compound	symmetry	system	method	result
antiperovskite La3InN	Pm-3m	-1% biaxial strain in the (001) plane	r2SCAN	density of states N(E) averaged over approximately E<sub>F</sub> ± 0.2 eV 0.439 states/eV per atom; E<sub>strain</sub> 2.644 meV/atom; avg. in-plane stress (+ = tension) -1.562 GPa
Zr<sub>4</sub>CdSnC<sub>2</sub>	P-6m2	-	WC	density of states N(E) averaged over approximately E<sub>F</sub> ± 0.2 eV 0.472 states/eV per atom